First-principles data

a Ba$_{2}$NbO$_{4}$(0 0 1) slab (space group I4/mmm) was studied in r2SCAN (remark: on (001), next to Ba and O), where its activation barrier E$_{a}$ for dissociative adsorption of H$_{2}$(g) calculated with the r2SCAN functional equals 0.23 eV, its r²SCAN co-adsorption energy of adjacent H$_{2}$ fragments equals 0.19 eV and its energy of the H$_{2}$ dissociation transition state with the r2SCAN functional equals 0.23 eV.
Within r2SCAN, AgTaWO$_{6}$ (space group R3) is found to have a mass density of 8.14 g cm⁻³, an energy relative to competing phases of 26 meV atom⁻¹ and a crystal binding energy relative to isolated atoms of 6.23 eV atom⁻¹.